Simulation summary

- AuAl₂ (space group #225), Ca impurity, rich limits from the elemental reference phases or the onset of spontaneous vacancy formation, neglecting secondary compound phases: PBEsol on r2SCAN geometries (remark: the same calculation in r2SCAN missed its lab check; may not be converged with the cell's size; this route is in doubt) equilibrium activation energy of diffusion by Al vacancies, from its most stable site (Au-rich) 1.70 eV, equilibrium activation energy of diffusion by Al vacancies, from its most stable site (Al-rich) 2.38 eV
- H₂* → 2 H* on Me-amd-precovered Ru(0001) (3.1 Me-amd nm⁻²), 1.59 nm² cell, Me-amd: N,N'-dimethylacetamidinate: RPBE//rev-vdW-DF2 (remark: no saddle was found on the path; the top lies below the separated reactants or products) energy of the proposed path's top above the separately adsorbed products 0.80 eV, energy of the proposed path's top relative to the gas-phase reactant 0.03 eV